First-principles data

| crystal | symmetry | system | method | ΔV/V [%] |
|---|---|---|---|---|
| tetragonal YTi$_2$N$_3$ | I4/mmm | at 1.5 GPa | DFT (r2SCAN) | -0.670 |
| hexagonal ordered Mg$_{0.75}$Zn$_{0.25}$O | P$\bar{6}$m2 | at 1.5 GPa | DFT (r2SCAN) | -1.004 |
| tetragonal ordered Sc$_{0.75}$In$_{0.25}$N | I4/mmm | at 1.5 GPa | DFT (r2SCAN) | -0.717 |
| hexagonal BCl$_3$ (boron trichloride) | P6$_3$/m | at 2 GPa | HSE06+D3 | -20.58 |
| tetragonal BaMnGe | P4/nmm | at 3 GPa | DFT (PBEsol) | -19.45 |
| orthorhombic Ga (gallium) | Cmcm | at 12 GPa | DFT (PBEsol) | -13.25 |
| AgCd2InS4 | I-42m | at 6 GPa | hybrid DFT (HSE06) | -8.175 |
| tetragonal BeTe (beryllium telluride) | P4$_2$/mnm | at 4 GPa | DFT (r2SCAN) | -6.307 |
| C6N6O3 | P63/m | at 1 GPa | r²SCAN+D3(BJ) | -6.379 |
| rhombohedral CaAl$_2$B$_2$O$_7$ | R32 | at 4 GPa | DFT (r2SCAN) | -3.412 |
| hexagonal SrTe (strontium telluride) | P6$_3$/mmc | at 6 GPa | hybrid DFT (HSE06) | -12.54 |
| rhombohedral ordered In$_{0.6}$Al$_{0.4}$As | R3m | at 2 GPa | hybrid DFT (HSE06) | -2.881 |